crystal & symmetry & method & ΔEf [eV atom⁻¹] \\
\hline
ordered TaSe0.25S1.75 & P-3m1 & r2SCAN+rVV10 & -1.18 \\